Computed values

We ran DFT-r2SCAN on Ta5Ru6Zn [Cmmm] and found that its L* is 77, its CIELAB a* is 1, its b* value is -4 and its chroma (C*ab) is 4.
We ran DFT-r2SCAN on MnNi2Au [P4/mmm] and found that its L* is 83, its CIELAB a* is 1, its b* value is 3 and its chroma (C*ab) is 3.
When ScIr3B3 [P63/m] is calculated with DFT-r2SCAN, the L* is 75, the CIELAB a* is -1, the b* value is -4 and the chroma (C*ab) is 4.
We ran DFT-r2SCAN on PtAuZn4 [C2/m] and found that its L* is 83, its CIELAB a* is 4, its b* value is 7 and its chroma (C*ab) is 8.